Computed values

- Sn₂Be₂AsP₃(111̄) surface (C2), top layer As, then BeSn, from the bulk band edges: HSE06 electron affinity χ 3.87 eV
- alpha-tin monoxide (P4/nmm), substitutional nitrogen on the oxygen site neighboring hydrogen in an interstitial position (N_O–Hᵢ): HSE06 E_b (positive if bound) for (N_O–Hᵢ)⁰ from N_O⁻ + Hᵢ⁺ 0.76 eV